Calculated properties

HCoOCl [P6<sub>3</sub>mc, hexagonal], (11-20) slab, 6.6 Å slab
functional: HISS
remark: doubtful: it includes the strain energy of another functional's geometry
specific surface energy: 0.32 J/m²

CaLaY2Ru [P4/mmm], neutral Y vacancy (site 1 of 2), 30-atom cell
functional: DFT-r2SCAN
mean outward displacement of first-shell atoms from the defect site: -0.236 Å
max. displacement of host atoms: 1.038 Å